{"formula": "breaking of the silicon–germanium bond of SiH2(GeH3)-GeH3, a cluster mimicking SiGe, by the F⁻ anion with the NH4⁺ cation in water", "case": "extra explicit H2O: 3, etchant: 1 mol/L, preassociated, pathway: direct, no adduct", "xc": "PBE0-D3(BJ)/SMD//B3LYP-D4", "remark": "this method missed its lab check", "ΔG of the reactant complex vs. separated reactants (25 °C) [kJ mol⁻¹]": 26.7, "Gibbs energy of the first intermediate relative to the separated reactants (with the bond broken and a new group on the center, 25 °C) [kJ/mol]": 78.0, "second-intermediate free energy referenced to the free reactants (bond broken, entering group bonded to the centre, 25 °C) [kJ mol⁻¹]": 84.8, "free energy of the H-transfer transition state TS3 relative to the isolated reactants at 25 °C [kJ mol⁻¹]": 92.6, "ΔG_PC relative to isolated reactants (T = 25 °C) [kJ mol⁻¹]": 5.2}
{"formula": "aqueous oxidation of the Si-Si bond of SiH-Si at a corner of a ten-atom cage cut from silicon and capped with H, as on a (111) face (a cluster model of silicon) by H2O2", "case": "3 additional explicit water molecules, 1 M etchant, single-step oxidation", "xc": "r2SCAN-D4/SMD//B3LYP-D4", "remark": "this method missed its lab check", "ΔG of the reactant complex vs. separated reactants (25 °C) [kJ mol⁻¹]": 30.0, "Gibbs energy of the transition state relative to the separated reactants (2 Si-O bonds form, Si-Si breaks and O-O breaks, 25 °C) [kJ/mol]": 95.1, "ΔG_PC relative to isolated reactants (T = 25 °C) [kJ mol⁻¹]": -428.4}
{"formula": "Si nitride Si-N scission by H3PO4 (Si(NH2)2(OH)-NH2 cluster, aqueous phase)", "case": "with 3 extra explicit water molecules and 1 M etchant, via an associative route", "xc": "PBE0-D3(BJ)/SMD//B3LYP-D4", "remark": "this method missed its lab check", "ΔG of the reactant complex vs. separated reactants (25 °C) [kJ mol⁻¹]": -22.8, "first transition-state free energy with respect to infinitely separated reactants (silicon–oxygen bond formation and hydrogen transfer, 25 °C) [kJ mol⁻¹]": -0.9, "free energy of intermediate 1 (adduct) at 25 °C with respect to the separated reactants [kJ mol⁻¹]": -80.9, "ΔG(separated reactants → adduct Int2) at 25 °C [kJ mol⁻¹]": -81.3, "ΔG_TS2 relative to the free reactants (Si-N breaking, T = 25 °C) [kJ mol⁻¹]": -37.0, "ΔG_PC relative to isolated reactants (T = 25 °C) [kJ mol⁻¹]": -87.2}
{"formula": "the aqueous cleavage of the Si-O bond of Si(OH)F2-OSiH3 (a cluster model of SiO2) by HF2⁻", "case": "no further explicit waters, etchant at 1 mol/L, associative path", "xc": "PBE0-D3(BJ)/SMD//B3LYP-D4", "remark": "this method missed its lab check; with so few waters the separated reactants lie too high, so the etchant seems too reactive", "ΔG of the reactant complex vs. separated reactants (25 °C) [kJ mol⁻¹]": -5.6, "G(TS1) − G(separated reactants) for Si–F formation at 25 °C [kJ mol⁻¹]": 11.4, "Gibbs free energy of the intermediate (adduct) relative to the separated reactants at 25 °C [kJ mol⁻¹]": -16.8, "Gibbs energy of the Si–O cleavage/H-transfer transition state TS2 at 25 °C relative to the reactants at infinite separation [kJ mol⁻¹]": 27.9, "ΔG_PC relative to isolated reactants (T = 25 °C) [kJ mol⁻¹]": -29.4}